niobium digermanide (10-11) grown on ruthenium(0001), coincidence cell 4 by r2SCAN+rVV10 -> separation work 3.74 J/m^2, shortest interatomic distance across the interface 2.36 angstrom, interfacial contact potential -0.613 eV
calcium oxide (100) grown on CaSnF6(11-20) by r2SCAN+rVV10 -> separation work 0.773 J/m^2, shortest interatomic distance across the interface 2.00 angstrom, interface dipole (ID) -1.16 eV
P63/mcm Hf5Si3(10-10) on P63mc GaN(11-20) by r2SCAN+rVV10 (remark: this method failed a lab check: work of separation) -> separation work 3.11 J/m^2
Fm-3m NdSb(100) on Fm-3m CoSi2(111) by r2SCAN+rVV10 -> separation work 1.57 J/m^2, shortest interatomic distance across the interface 2.73 angstrom, interfacial contact potential -1.24 eV
TaNi2(110) grown on LaMg3(111) by r2SCAN+rVV10 -> separation work 2.80 J/m^2, shortest interatomic distance across the interface 2.48 angstrom, interfacial contact potential 1.47 eV
bismuth oxyiodide (001) grown on bismuth oxychloride (001) by r2SCAN+rVV10 -> separation work 0.322 J/m^2, shortest interatomic distance across the interface 3.86 angstrom, interface dipole (ID) -0.317 eV
BST50(110) [perovskite (100)] grown on cesium chloride (110), coincidence cell 3 by r2SCAN+rVV10 -> separation work 0.611 J/m^2, shortest interatomic distance across the interface 2.69 angstrom, interface dipole (ID) 1.40 eV
silver(111) grown on Bi4O7(110) by r2SCAN+rVV10 (remark: this method failed a lab check: work of separation) -> separation work 0.720 J/m^2
La(111) on TiAl-ended Ti3AlC(001) (antiperovskite structure) by r2SCAN+rVV10 -> ideal work of separation (W_sep) 2.13 J/m^2, effective work of adhesion min(W_sep, 2γ_metal) 1.70 J/m^2, equilibrium wetting angle θeq 0 degrees, interface spacing 2.60 angstrom
Fm-3m Co(111) on P-3m1 La2O3(0001) by r2SCAN+rVV10 (remark: this method failed a lab check: work of separation) -> separation work 1.34 J/m^2
Fm-3m NaI(100) on Fm-3m CaTe(100) by r2SCAN+rVV10 -> separation work 0.589 J/m^2, shortest interatomic distance across the interface 3.13 angstrom, interface dipole (ID) -0.446 eV
YNiBi(100) grown on Cu2CdSiTe4(001) by r2SCAN+rVV10 -> separation work 1.68 J/m^2, shortest interatomic distance across the interface 2.52 angstrom, interface dipole (ID) -0.413 eV
zirconium ditelluride (0001) grown on trititanium aluminide (0001) by r2SCAN+rVV10 -> separation work 1.67 J/m^2, shortest interatomic distance across the interface 2.64 angstrom, interfacial contact potential 0.566 eV
orthorhombic bismuth vanadate (010) grown on boron arsenide (110) by r2SCAN+rVV10 -> separation work 1.16 J/m^2, shortest interatomic distance across the interface 1.43 angstrom, interface dipole (ID) -0.488 eV
Nb3B4(001) grown on cubic tantalum nitride (100) by r2SCAN+rVV10 -> separation work 3.00 J/m^2, shortest interatomic distance across the interface 2.22 angstrom, interfacial contact potential 0.769 eV
film of tin(100) on BaO-terminated barium stannate (001) by r2SCAN+rVV10 (remark: this method failed a lab check: a work of adhesion's change between two substrates) -> ideal work of separation (W_sep) 0.620 J/m^2, effective work of adhesion min(W_sep, 2γ_metal) 0.620 J/m^2, equilibrium wetting angle θeq 87.5 degrees
NaScO2(10-14) grown on IGZO(11-20) by r2SCAN+rVV10 -> separation work 1.28 J/m^2, shortest interatomic distance across the interface 1.95 angstrom, interface dipole (ID) -1.54 eV
platinum(100) grown on strontium orthotitanate (001) by r2SCAN+rVV10 (remark: this method failed a lab check: work of separation) -> separation work 1.46 J/m^2
gold(100) grown on silver aluminum selenide (110), coincidence cell 3 by r2SCAN+rVV10 (remark: this method failed a lab check: work of separation) -> separation work 1.04 J/m^2
titanium carbide (100) grown on barium zinc oxysulfide (010) by r2SCAN+rVV10 (remark: this method failed a lab check: work of separation) -> separation work 0.520 J/m^2
P2/c GdTaO4(010) on P42/mnm TiO2(100) by r2SCAN+rVV10 -> separation work 0.714 J/m^2, shortest interatomic distance across the interface 1.99 angstrom, interface dipole (ID) -0.531 eV
thulium(0001) grown on magnesium fluoride (100) by r2SCAN+rVV10 (remark: this method failed a lab check: work of separation) -> separation work 1.05 J/m^2
calcium orthostannate (111) grown on copper indium sulfide (101) by r2SCAN+rVV10 -> separation work 1.17 J/m^2, shortest interatomic distance across the interface 2.16 angstrom, interface dipole (ID) -2.25 eV
Ti5Si4(001) grown on monoclinic zirconia(11-1) by r2SCAN+rVV10 (remark: this method failed a lab check: work of separation) -> separation work 1.70 J/m^2
Im-3m Li(111) on P63/mmc Ru(0001) by r2SCAN+rVV10 -> separation work 2.42 J/m^2, shortest interatomic distance across the interface 2.45 angstrom, interfacial contact potential -2.24 eV
vanadium diboride (10-11) grown on cubic tantalum nitride (100) by r2SCAN+rVV10 -> separation work 2.71 J/m^2, shortest interatomic distance across the interface 2.25 angstrom, interfacial contact potential 1.64 eV
potassium tetrachloroplatinate (001) grown on tantalum oxynitride (100) by r2SCAN+rVV10 -> separation work 0.217 J/m^2, shortest interatomic distance across the interface 2.71 angstrom, interface dipole (ID) -1.20 eV
hexagonal lanthanum(0001) grown on silver aluminate (11-20) by r2SCAN+rVV10 (remark: this method failed a lab check: work of separation) -> separation work 3.08 J/m^2
silver(100) grown on potassium zinc fluoride (100) by r2SCAN+rVV10 (remark: this method failed a lab check: work of separation) -> separation work 0.787 J/m^2
strontium(0001) grown on Li2CeN2(0001) by r2SCAN+rVV10 (remark: this method failed a lab check: work of separation) -> separation work 0.327 J/m^2
Nb3B4(001) grown on sodium yttrium sulfide (0001) by r2SCAN+rVV10 (remark: this method failed a lab check: work of separation) -> separation work 0.811 J/m^2
indium oxide (110) grown on yttrium oxide (110) by r2SCAN+rVV10 -> separation work 2.95 J/m^2, shortest interatomic distance across the interface 2.14 angstrom, interface dipole (ID) 1.45 eV